Simulation summary

With r²SCAN+rVV10, we obtain for perovskite SrZrO3 with 1 Ce for Zr in 8 formula units (stress-free, space group P-1) (remark: not checked against measurements) a fraction of O character at the top of the valence band of 0.84, a fraction of Ce character at the top of the valence band of 0.12 and a Ce character of the CBM of 0.99.